DFT results

| compound | symmetry | system | method | remark | result |
|---|---|---|---|---|---|
| grain boundary diffusion of La along the Σ5 (210)[001] symmetric tilt grain boundary in fcc Rh | - | - | r²SCAN | this method missed its lab check | solute segregation energy from the preferred site in bulk rhodium (negative for binding) -3.39 eV |
| elementary step *CH3CHCH2 → *CH3CHCH + *H over Sc/Si-terminated ScSi(010) (lattice parameters ordered c < a < b) | - | - | rev-vdW-DF2 | - | C–H distance in the transition state, breaking bond 1.86 Å; magnitude of the imaginary vibrational wavenumber at the saddle point, slab kept rigid 698 cm^-1; net Bader charge of the adsorbate at the transition state -1.17 e; change in forward activation energy on including zero-point energy -0.15 eV |
| cubic boron arsenide | F-43m | H_i, μ_tot(q = 0) = 1 μB, μ_tot(q = -1) = 0 μB, q = 0 in a metastable atomic configuration | DD-r²SCAN | such values missed their lab check | relaxation energy in charge state 0, from the equilibrium geometry of charge state -1 0.22 eV; electron–phonon coupling strength (Huang–Rhys factor) in charge state 0, from the geometry of charge state -1 7.9; effective phonon energy at charge 0, 0/-1 configuration coordinate 28 meV; relaxation energy in charge state -1, from the equilibrium geometry of charge state 0 0.46 eV; electron–phonon coupling strength (Huang–Rhys factor) in charge state -1, from the geometry of charge state 0 13; effective phonon energy at charge -1, 0/-1 configuration coordinate 35 meV |
| wet-chemical Ge-Si bond oxidation in SiGe (Ge(SiH3)2(OH)-SiH3 cluster) by aqueous H2O2 containing HCl | - | 3 more explicit waters, c(etchant) = 1 mol/L, etchant preassembled, oxidation in multiple steps | B3LYP-D4/C-PCM | this method missed its lab check; ωB97M-V's barriers for Ge and SiGe are far above those from measured etch rates | rise in G at 25 °C evaluated between the same two points as the ωB97M-V barrier 77.3 kJ/mol |